{"formula": "step from cyclo[C(CHCH3)CCHCHCH]* and O* (initial state) to cyclo[C(CHCH2)CCHCHCH]* and OH* (final state) on the Ru(10-15) facet", "xc": "optB88-vdW//rev-vdW-DF2", "remark": "not checked against measurements", "energy of reaction with all species adsorbed separately [eV]": -0.17}
{"formula": "O-transfer step from adsorbed PF2O to the Mo(110) surface, PF2O* → PF2* + O*", "xc": "r2SCAN+rVV10//rev-vdW-DF2", "remark": "not checked against measurements", "energy of reaction with all species adsorbed separately [eV]": -0.84}